Computed values

a-InGaZnO<sub>4</sub> model prepared by cooling at 270 K/ps, O atom (bonded to 2 In and 1 Ga; 2.47 Å from the defect) at an O vacancy (charge +2; the missing O was bonded to 3 In and 1 Ga; nearest metals In at 2.0 Å, In at 2.2 Å, Ga at 2.8 Å, In at 2.8 Å and In at 3.5 Å) | LAK on r²SCAN geometries (remark: such values missed their lab check; a learned potential made the glass; the structure isn't a minimum in HSE06; includes a lasting rearrangement of the glass) | ¹⁷O quadrupolar coupling constant C_Q: 5.09 MHz